{"compound": "N dangling bond (backed by three Si) with added F near the interface of Si3N4 on Si(111)", "system": "5.1 Å into the amorphous Si3N4 from interface 1", "method": "HSE06", "remark": "one site in one model; the site was built around H, so may be tight; a lower structure may be missing; not checked against measurements", "ΔE_pass (molecular F2 reference, E_F at Si midgap, negative if exothermic) [eV]": 0.64, "defect passivation energy with HF as the reactant and 1/2 H2 as the byproduct (Fermi energy at the center of the silicon bandgap, negative if exothermic) [eV]": 3.54}
{"compound": "the aqueous reaction HCl + Al(OH)2(OAlCl2(H2O))(H2O) → AlCl3(H2O) + Al(OH)3(H2O)", "system": "undissociated molecules at 1 mol/L in pure water, no explicit solvent", "method": "r²SCAN-D4/SMD//B3LYP-D4", "remark": "checked against only a few measurements", "Gibbs free energy of reaction at 25 °C [kJ/mol]": 17.6}
{"compound": "InAl3As4", "space_group": "P-43m, No. 215", "system": "strontium replacing indium, an ordered alloy", "method": "DD-RSH-CAM", "remark": "this method missed its lab check", "highest stable charge state [e]": 1, "minimum stable charge state [e]": -1}
{"compound": "O diffusion along the coincidence interface of Ru(0001) with β-Si3N4(0001)", "system": "matched at 25:3 surface cells, rotated by 30°, Si3N4 strained by 2.6% and 2.6%", "method": "PBEsol", "remark": "the same calculation in r2SCAN missed its lab check; an idealized interface", "interstitial O migration energy along [2-1-10] [eV]": 1.62, "interstitial O migration energy along [01-10] [eV]": 1.62}